formula & symmetry & system & method & volume [Å^3/atom] \\
\hline
monoclinic GeCu2O4 & C2/c, No. 15 & -0.5% (110) biaxial strain & r2SCAN & 10.7 \\